compound; symmetry; functional; energy of mixing from SnSiC2 and GeSiC2 in the R3m structure [meV/atom]
SnGeSi2C4; Pm; DFT (PBEsol); 21.30